First-principles data

| formula | symmetry | system | functional | IP [eV] |
|---|---|---|---|---|
| orthorhombic HfSnO₄ (100) surface | Cmmm | slab thickness = 13.7 Å | HSE06@PBE | 8.7 |